Within r²SCAN, AsNaNb₂O₈ (P2₁/c) is found to have a bulk elastic modulus of 72 GPa. O₂PbY₂ (I4/mmm) was studied in GGA-PBEsol, where its bulk elastic modulus equals 66 GPa. Hf₅RbTe₈ (C2/m) was studied in r²SCAN, where its bulk elastic modulus equals 38 GPa. Ta5W4 (I4/mmm) was studied in r²SCAN, where its bulk elastic modulus equals 246 GPa. Within r²SCAN+rVV10, S₄SeZn₅ (I-4) is found to have a bulk elastic modulus of 78 GPa. FSbSrZn (P4/nmm) was studied in r²SCAN, where its bulk elastic modulus equals 51 GPa. AlSb₃SiZn (Cm) was studied in r²SCAN+rVV10, where its bulk elastic modulus equals 58 GPa. Within r²SCAN, PrHf4N6 (Cmcm) is found to have a bulk elastic modulus of 223 GPa.